According to hybrid DFT (HSE06), molybdenum incorporated on the germanium sublattice (MoGe) in cristobalite-like germanium diselenide (I$\bar{4}$2d) has a nearest-neighbour Mo–Se distance, charge state -2 of 2.40 Å and a displacement of Mo from the lattice site in charge state -2 of 0.48 Å.